When a defect pair of a Si-on-N antisite and Al incorporated on the Si sublattice (Si_N–Al_Si) in beta-Si3N4 (N site with 3 Si ligands, mean bond length 1.73 Å, net spin moment 1 μB when the charge is +1 and 0 μB when it is 0) is calculated with r²SCAN (remark: one charge is never the lowest (negative U); the pair isn't bound at some charges; such barriers missed their lab check, and real ones can be far lower), the ΔEb for e⁻ capture (Marcus), initial charge state +1 is 2.12 eV, the height of the crossing point above the initial-state minimum in the configuration coordinate diagram, hole capture at q = 0 is 0.07 eV and the activation barrier for capture of a hole at charge 0, Marcus model is 0.02 eV.
We ran r²SCAN on a missing Se atom (v_Se) in 2H-WSe2 (spin magnetic moments of 0 and 1 μB in charge states 0 and -1, respectively) (remark: such barriers missed their lab check, and real ones can be far lower) and found that its ΔEb for e⁻ capture (Marcus), initial charge state 0 is 0.00 eV and its activation barrier for capture of a hole at charge -1, Marcus model is 1.72 eV.